Simulation summary

According to PBEsol on HSE06 geometries, the (Si<sub>C</sub>–Ti<sub>Si</sub>) defect complex in 4H-SiC (4H polytype, charge -1, spin 1/2, on the quasi-cubic site of C and the quasi-cubic site of Si, about Cs symmetry, nucleus: Ti with 4 C at 1.98 to 2.36 Å and 3 Si at 2.35 to 2.64 Å, part of the defect and with the most spin) (remark: transition-metal guests' couplings missed their lab check; the orbital term is left out, and may be large) has an A<sub>dip</sub>(⁴⁷Ti) (A∥ = A<sub>iso</sub> + 2A_dip) of 6.33 MHz.
According to DD-PBE0 on HSE06 geometries, the (Ga<sub>Ti</sub>–H<sub>i</sub>) defect complex in rutile TiO<sub>2</sub> (charge -1, spin 1/2, about C1 symmetry, nucleus: Ti with 6 O at 1.95 to 2.04 Å, with the most spin) (remark: hardly checked against measurements for such a metal; the orbital term is left out, and may be large) has an A<sub>dip</sub>(⁴⁷Ti) (A∥ = A<sub>iso</sub> + 2A_dip) of 10.6 MHz.